{"formula": "AuCoK2O4", "sg": "Pm", "xc": "HSE06", "a-axis lattice constant [Å]": 5.718, "b-axis lattice constant [Å]": 4.435, "c-axis lattice parameter [Å]": 11.86}
{"formula": "EuOF", "sg": "R-3m", "xc": "PBEsol", "a-axis lattice constant [Å]": 3.872, "c-axis lattice parameter [Å]": 19.18, "density [g/cc]": 7.481, "average nearest-neighbor distance ⟨dNN⟩ [Å]": 2.345, "shortest interatomic contact [Å]": 2.287, "expt.": "a = 3.884, c = 19.344 Å (rhombohedral); EuOF (phase not stated): density = 7.37 g/cm³"}
{"formula": "AlAuNiZr", "sg": "P-3m1", "xc": "r²SCAN", "a-axis lattice constant [Å]": 4.262, "c-axis lattice parameter [Å]": 8.388, "density [g/cc]": 9.407, "average nearest-neighbor distance ⟨dNN⟩ [Å]": 2.558, "shortest interatomic contact [Å]": 2.532}
{"formula": "YGaAl2", "sg": "P4/mmm", "case": "Zn substituting for Al, 1 in 16", "xc": "r²SCAN", "a-axis lattice constant [Å]": 4.220, "c-axis lattice parameter [Å]": 4.264, "mean dopant–neighbour distance over the 12 closest atoms [Å]": 2.988, "relative change in volume per atom [%]": -0.188}